First-principles data

NaCrS2 in P-3m1, (11-20) surface, 7.0 Å film by PBE+U (remark: doubtful: it includes the strain energy of another functional's geometry) → surface energy γ 0.82 J/m^2
GaBP2 in P3m1, #156, (11-20)-oriented surface, 3.5 Å thick by MACE-MPA-0 (machine-learned potential) → surface energy γ 0.44 J/m^2
rhombohedral LaAlO3 in R-3c, (11-20) surface, 5.4 Å film by PBE+D3 (remark: doubtful: it includes the strain energy of another functional's geometry) → surface energy γ 1.68 J/m^2
W2Mo in I4/mmm, #139, (0 0 1)-oriented surface, 9.4 Å thick by EAM (force field) → surface energy γ 3.21 J/m^2